DFT results

Calculations on N on O's site in beta-Ga2O3 (C2/m) (threefold (two tetrahedral Ga neighbors) O site, neutral, 1 unpaired electron, 1e20 defects/cm³) with r2SCAN + T-matrix and Boltzmann transport (remark: this method missed its lab check; leaves out scattering by the defect's spin or reorientation) yield an average phonon-defect scattering rate at 1.5 THz due to the mass difference only of 0.00029 ns⁻¹, an average phonon-defect scattering rate at 2 THz due to the mass difference only of 0.0010 ns⁻¹, an average phonon-defect scattering rate at 3 THz due to the mass difference only of 0.0050 ns⁻¹, an average phonon-defect scattering rate at 4 THz due to the mass difference only of 0.019 ns⁻¹ and an average phonon-defect scattering rate at 6 THz due to the mass difference only of 0.92 ns⁻¹.